| Formula | Symmetry | Case | Functional | Remark | Result |
|---|---|---|---|---|---|
| zinc-blende SiGe | F-43m | vacancy of Si next to interstitial O, an ordered alloy, net spin 1 μB at charge -1 and 0 μB at charge -2 | HISS | the same atoms are lower as another defect; such values missed their lab check | classical (Franck-Condon) emission energy for radiative electron capture at charge -1 0.09 eV; Franck-Condon photoionization energy for electron release from charge -2 0.42 eV; vertical photoluminescence energy for hole capture at charge -2 0.93 eV; vertical photoionization energy for hole emission from charge state -1 1.26 eV |
| wurtzite GaN | P63mc | interstitial Ta, net spin 1 μB at charge +2 and 0 μB at charge +1, in a metastable form at charge +2 | HISS | the same atoms are lower as another defect; such values missed their lab check | classical (Franck-Condon) emission energy for radiative electron capture at charge +2 0.84 eV; Franck-Condon photoionization energy for electron release from charge +1 2.55 eV; vertical photoluminescence energy for hole capture at charge +1 1.51 eV; vertical photoionization energy for hole emission from charge state +2 3.22 eV |
| monoclinic HfO₂ | - | N_O–Ta_Hf complex, on the O site with 4 Hf neighbours at a mean 2.20 Å, net spin 1 μB at charge +1 and 0 μB at charge 0, in a metastable form at charge +1 | DD-r2SCAN | one charge is never the lowest (negative U); such values missed their lab check | classical (Franck-Condon) emission energy for radiative electron capture at charge +1 3.49 eV; Franck-Condon photoionization energy for electron release from charge 0 6.08 eV |
| 4H-SiC | P6₃mc, no. 186 | B_C–V_Si complex, on the hexagonal site of Si and the quasi-cubic site of C, net spin 2 μB at charge -1 and 1 μB at charge -2 | HISS | the same atoms are lower as another defect; such values missed their lab check | classical (Franck-Condon) emission energy for radiative electron capture at charge -1 0.48 eV; Franck-Condon photoionization energy for electron release from charge -2 1.33 eV; vertical photoluminescence energy for hole capture at charge -2 2.35 eV; vertical photoionization energy for hole emission from charge state -1 3.20 eV |
| diamond cubic Si | Fd-3m | S on Si's site next to Se on Si's site, net spin 0 μB at charge +2 and 1 μB at charge +1 | r²SCAN | such energies were too low in their lab check | classical (Franck-Condon) emission energy for radiative electron capture at charge +2 0.33 eV; Franck-Condon photoionization energy for electron release from charge +1 0.37 eV; vertical photoluminescence energy for hole capture at charge +1 0.41 eV; vertical photoionization energy for hole emission from charge state +2 0.45 eV |
| cubic In₂O₃ | - | Zn_In–V_In complex, on the In site with 6 O neighbours at a mean 2.18 Å and the In site with 6 O neighbours at a mean 2.19 Å, net spin 3 μB at charge +1 and 2 μB at charge 0 | r²SCAN | the same atoms are lower as another defect; the spin is unsure; such energies were too low in their lab check | classical (Franck-Condon) emission energy for radiative electron capture at charge +1 0.98 eV |
| beta-Ga₂O₃ | - | Se_O defect, on the O site with 3 Ga neighbours at a mean 1.91 Å, net spin 0 μB at charge +4 and 1 μB at charge +3, in a metastable form at charge +4 | HISS | it has rearranged away from the named sites; a lower electronic state was found; one charge is never the lowest (negative U); such values missed their lab check | classical (Franck-Condon) emission energy for radiative electron capture at charge +4 0.95 eV |
| ordered Hf₀.₅Zr₀.₅O₂ | Pc, no. 7 | Au_Hf defect, net spin 0 μB at charge +1 and 1 μB at charge 0 | DD-r2SCAN | the host also self-traps holes; such values missed their lab check | vertical photoluminescence energy for hole capture at charge 0 0.15 eV; vertical photoionization energy for hole emission from charge state +1 3.32 eV |
| monoclinic ZrO2 | P21/c | interstitial C, net spin 1 μB at charge -3 and 0 μB at charge -4, in a metastable form at charge -3 | HISS | one charge is never the lowest (negative U); the same atoms are lower as another defect; such values missed their lab check | classical (Franck-Condon) emission energy for radiative electron capture at charge -3 0.54 eV; Franck-Condon photoionization energy for electron release from charge -4 3.36 eV |